{"formula": "Mo((CH3)3CN)2Cl2(ads) → Mo(CH3C(CH2)(CH3)N)((CH3)3CN)Cl2(ads) + H(ads) on the Mo(110) surface precovered with 14.3 Zn atoms per nm²", "case": "A = 1.75 nm²", "xc": "harmonic transition-state theory on r²SCAN+rVV10//rev-vdW-DF2", "remark": "the same calculation in rev-vdW-DF2 missed its lab check on clean surfaces' barriers; may be too fast, as any rise to the separated fragments isn't counted", "log10 of the reactive sticking coefficient at 300 °C": -3.4}